Computed values

Formula & Symmetry & Functional & Remark & Result \\
\hline
HfZrTa$_3$NbC$_6$ & #8 & r2SCAN+rVV10 & - & DOS near E$_F$ (about ±0.4 eV) 0.286 states/eV per atom \\
Ti$_8$Al$_2$C$_3$N$_3$ & #164 & DFT (LDA) & doubtful: the average over energy may be far from the value at the Fermi level itself, and can even change the other way & DOS near E$_F$ (about ±0.4 eV) 0.451 states/eV per atom \\
CoNi$_2$B$_3$ (cobalt nickel boride) & #38 & DFT (LDA) & - & DOS near E$_F$ (about ±0.4 eV) 0.410 states/eV per atom \\
tetragonal rutile VO$_2$ & - & DFT-r2SCAN & - & DOS near E$_F$ (about ±0.4 eV) 0.467 states/eV per atom; spin polarization P close to the Fermi level 99.60 %; largest single-site spin moment (m$_{max}$) 0.902 μB \\